## BaCuMnF6 (P-31c)
r²SCAN results
magnetic moment: 0.44 Bohr magnetons per atom